r2SCAN meta-GGA gives CaCo2SiC (space group Cmcm) a reflectivity (450 nm) of 48 %, a reflectivity (550 nm) of 53 %, a reflectivity (633 nm) of 49 % and a reflectivity (650 nm) of 48 %.
r2SCAN meta-GGA predicts that Mg3VIr4 (space group P4/mmm) has a reflectivity (450 nm) of 61 %, a reflectivity (550 nm) of 59 %, a reflectivity (633 nm) of 55 % and a reflectivity (650 nm) of 54 %.